Calculated properties

Calculations on the band of the Si-O stretch of OH bonded to Si (2 modes per cell) at the reacting site before the step O-H* + (O)2Hf(NEtMe)2* → (O)3Hf(NEtMe)* + HNEtMe (earlier: Hf(NEtMe)4 binds at O-H and loses NEtMe as HNEtMe, then the grafted group loses NEtMe as HNEtMe to another O-H) on amorphous SiO2 with 4.1 OH per nm² (1.5 nm² cell) with r2SCAN+rVV10 (remark: not checked against measurements; one small patch, and a learned potential made the glass) yield an out-of-plane IR intensity per cell of 42 km/mol. With rev-vdW-DF2, we obtain for the band of the rock of BH2 bonded to Si (one mode per cell) at the reacting site after the step BH3(g) → BH2* + H* (at two neighbouring top atoms (bare Si and bare Si)) on otherwise H-passivated (111) surface of Si (1.2 nm² cell) (remark: not checked against measurements; the product may have lower forms) an out-of-plane IR intensity per cell of 0.0 km/mol.